DFT results

Crystal  Symmetry  Case  Method  Remark  Result
trimolybdenum silicide  Pm3̄n, No. 223  Mn_{Mo}  PBEsol on r2SCAN geometries  not checked against measurements  Mn impurity formation energy, referenced to bulk Mn and bulk Mo 0.53 eV
trinickel silicide  Pm3̄m, No. 221  He bound to the Si vacancy, He with 12 Ni in its coordination shell, energy to create the vacancy included, uptake from He gas, Si removed to a pure Si reservoir  r²SCAN  not checked against measurements  energy of solution ΔE_sol (ZPE not included) 5.32 eV; zero-point-corrected energy of solution ΔE_sol 5.39 eV